* Ge2N4OSSi2 (Cm), superlattice, 2/2 stacking: DD-r²SCANH calculated band gap 5.8 eV
* Ca6SnGeO2 (P4/mmm), 1 + 1 superlattice: HSE06 calculated band gap 0.5 eV
* CuInPd3 (C2/c): PBEsol calculated band gap 0.0 eV
* AsGd2O8V (I-4m2), superlattice, 1/1 stacking: HSE06 calculated band gap 5.0 eV
* CuPdTe4 (P2/m): rSCAN calculated band gap 0.0 eV
* GeIr2P2Si (Pm), superlattice, 1/1 stacking: BLYP (remark: doubtful: the gap is so narrow that the bands may be crossed or inverted) calculated band gap 0.1 eV
* GeO4Si (P2_1), superlattice, 2/2 stacking: r2SCAN calculated band gap 4.9 eV
* cubic perovskite BaNbO3 (Pm-3m): optB88-vdW calculated band gap 0.0 eV
* Cs2NiPdSe4Tl2 (Pmn2_1), superlattice, 2/2 stacking: HSE06 calculated band gap 1.1 eV
* HgCN2 (R-3m): HSE06 calculated band gap 1.8 eV
* Po2Bi2S, sheet, two layers, parallel, Po over Po: rev-vdW-DF2 calculated band gap 0.4 eV
* AgAl2CuO4 (R-3m), superlattice, 2/2 stacking: PBEsol (remark: doubtful: two programs disagree under PBEsol) calculated band gap 1.0 eV
* AgBa2IrS4 (C2/m), superlattice, 1/1 stacking: PBEsol calculated band gap 0.0 eV
* scandium(III) nitride (ScN) (P4_2/mnm): GW (G0W0 from HSE06) calculated band gap 3.4 eV [experiment: ScN (Fm-3m): band gap = 0.9 eV]
* Bi4MgPb2Zn (P4/mmm), superlattice, 1/1 stacking: HSE06 calculated band gap 0.0 eV
* hexagonal hafnium diboride: HSE06 calculated band gap 0.0 eV [experiment: band gap = 0 eV (a metal, no gap)]